First-principles data

Q: What does SevenNet-l3i5 (machine-learned potential) give for a substitutional Cl impurity at the I site (Cl<sub>I</sub>) (site 2 of 2) in monoclinic EuLaI<sub>4</sub> (europium lanthanum iodide) (C2/c, No. 15) (1 out of 16)?
A: The substitutional energy is -0.95 eV.

Q: What does r2SCAN give for Al substituting for Si in Co7Si (Fm-3m) (1 in 4)?
A: The substitutional energy is -0.07 eV.

Q: What does AM05 give for a substitutional Sb impurity at the Te site (Sb<sub>Te</sub>) (site 2 of 3) in trigonal Zn<sub>4</sub>STe<sub>3</sub> (P3m1, No. 156) (1 out of 12) (remark: doubtful: it includes the strain energy of another functional's geometry)?
A: The substitutional energy is 1.44 eV.

Q: What does PBEsol give for a substitutional Hf impurity at the Co site (Hf<sub>Co</sub>) in Heusler MnCo<sub>2</sub>Si (Fm-3m, No. 225) (1 out of 16)?
A: The substitutional energy is 2.16 eV.

Q: What does vdW-DF3-opt1 give for a substitutional Sb impurity at the Nb site (Sb<sub>Nb</sub>) in cubic Rb<sub>2</sub>NbCl<sub>6</sub> (rubidium niobium chloride) (Fm-3m, No. 225) (1 out of 4)?
A: The substitutional energy is 1.81 eV.

Task: estimate the PET-MAD-S 1.6+D3(BJ) (machine-learned potential) result for a substitutional Te impurity at the I site (Te<sub>I</sub>) in monoclinic PoSbI (C2/m, No. 12) (1 out of 12).
Answer: substitutional energy 1.32 eV

Task: estimate the r2SCAN result for Mo substituting for Ti in Ti3IrPdIn3 (P-6) (1 in 9).
Answer: substitutional energy 1.64 eV

Q: What does r2SCAN+rVV10 give for a substitutional Ni impurity at the Rh site (Ni<sub>Rh</sub>) (site 2 of 2) in orthorhombic Nb-Rh compound NbRh (Pmma, No. 51) (1 out of 12) (remark: doubtful: it includes the strain energy of another functional's geometry)?
A: The substitutional energy is 0.68 eV.

Q: What does PET-OMAD-S (machine-learned potential) give for a substitutional Pb impurity at the Al site (Pb<sub>Al</sub>) in tetragonal Ba<sub>3</sub>AlO<sub>5</sub> (barium aluminum oxide) (I4/mcm, No. 140) (1 out of 8)?
A: The substitutional energy is 5.07 eV.

Task: estimate the PBEsol result for Sr(Ba) in tetragonal Ba₂CdWO₆ (I4/m) (1 of 6 replaced).
Answer: substitutional energy 0.26 eV

Task: estimate the optB86b-vdW result for a substitutional Fe impurity at the Co site (Fe<sub>Co</sub>) (14-fold site) in monoclinic Co-Al compound Co<sub>5</sub>Al<sub>6</sub> (C2/m, No. 12) (1 out of 15) (remark: doubtful: it includes the strain energy of another functional's geometry).
Answer: substitutional energy 0.37 eV

Q: What does HSE06 give for Ge substituting for P (site 3 of 3) in In4P2AsSb (Pmm2) (1 in 8) (remark: doubtful: it includes the strain energy of another functional's geometry)?
A: The substitutional energy is 1.33 eV.

Q: What does vdW-DF-C09 give for Zn substituting for Cd in Y2CdGe2 (P4/mbm) (1 in 6) (remark: doubtful: it includes the strain energy of another functional's geometry)?
A: The substitutional energy is 0.20 eV.

Q: What does r2SCAN+D3(BJ)-ATM give for a substitutional Mo impurity at the Ti site (Mo<sub>Ti</sub>) (site 1 of 2) in tetragonal HfTi<sub>2</sub>VN<sub>4</sub> (hafnium titanium vanadium nitride) (P4mm, No. 99) (1 out of 8) (remark: doubtful)?
A: The substitutional energy is 3.34 eV.

Q: What does PET-MAD-S 1.6 (machine-learned potential) give for a substitutional Zr impurity at the Ta site (Zr<sub>Ta</sub>) (next to 7 Mo and 7 Ta) in rhombohedral Ta-Mo compound Ta<sub>3</sub>Mo<sub>2</sub> (R-3m, No. 166) (1 out of 21)?
A: The substitutional energy is 0.44 eV.

Task: estimate the PBEsol result for a substitutional In impurity at the Sn site (In<sub>Sn</sub>) (site 1 of 3) in hexagonal Ti-Fe-Sn compound TiFe<sub>6</sub>Sn<sub>6</sub> (P6/mmm, No. 191) (1 out of 18) (remark: not the ground state).
Answer: substitutional energy 0.31 eV

Task: estimate the PBEsol result for a substitutional Nb impurity at the Sc site (Nb<sub>Sc</sub>) (site 1 of 3) in monoclinic Sc-Zr compound Sc<sub>3</sub>Zr (C2/m, No. 12) (1 out of 24).
Answer: substitutional energy 0.32 eV

Q: What does r2SCAN give for a substitutional Mg impurity at the Zn site (Mg<sub>Zn</sub>) in tetragonal Ni<sub>6</sub>Zn<sub>2</sub>N (nickel zinc nitride) (P4/mmm, No. 123) (1 out of 8)?
A: The substitutional energy is 0.04 eV.

Q: What does SevenNet-0 (machine-learned potential) give for Co substituting for Pt (next to 4 Al, 4 Ni and 4 Pt) in Pt4Ni3Al2 (C2/m) (1 in 16)?
A: The substitutional energy is 0.70 eV.

Q: What does PET-OMat-S (machine-learned potential) give for a substitutional Sb impurity at the Pt site (Sb<sub>Pt</sub>) in B20 PtAl (1 out of 16)?
A: The substitutional energy is 3.86 eV.

Task: estimate the r2SCAN+SOC result for Br substituting for B in AlB2-type TaB2 (P6/mmm) (1 in 16).
Answer: substitutional energy 8.73 eV

Task: estimate the PBEsol result for a substitutional Ni impurity at the Ir site (Ni<sub>Ir</sub>) in tetragonal SrCaIr<sub>2</sub>Si<sub>2</sub> (strontium calcium iridium silicide) (P4mm, No. 99) (1 out of 8).
Answer: substitutional energy 0.77 eV

Q: What does PBEsol give for B substituting for Te in Nb5Te4 (I4/m) (1 in 12)?
A: The substitutional energy is 1.20 eV.

Task: estimate the PBEsol result for a substitutional Zn impurity at the Hg site (Zn<sub>Hg</sub>) in tetragonal AgHg<sub>2</sub>AlSe<sub>4</sub> (silver mercury aluminum selenide) (I-42m, No. 121) (1 out of 8).
Answer: substitutional energy -0.88 eV